## Pd8Bi4Se [Pmm2]
DFT-r2SCAN results
interband contribution to ε2 at 3 eV: 12
interband contribution to ε2 at 5 eV: 6.9

## Sc2Zn3Ga4 [Cmce]
DFT-r2SCAN results
interband contribution to ε2 at 0.5 eV: 91
interband contribution to ε2 at 0.75 eV: 57
interband contribution to ε2 at 1 eV: 45
interband contribution to ε2 at 1.25 eV: 44
interband contribution to ε2 at 1.5 eV: 37
interband contribution to ε2 at 2 eV: 26